With r²SCAN, we obtain for CsCo2P2 (space group I4/mmm) an electronic density of states at the Fermi level N(E_F) of 0.36 per eV per atom.
Calculations on Ba2PdSb2 (space group C2/m) with r²SCAN+rVV10 yield an unscreened Drude plasma frequency ħω_p of 2.00 eV, a minimum unscreened plasma energy over polarizations of 0.96 eV, a lowest plasmon energy of 11.11 eV, a solar-weighted absorptance of an optically thick sample of 61 %, a daylight transmittance of a 10 nm film of 39 % and a hyperbolic spectral bandwidth Δ(ħω) of 0.16 eV.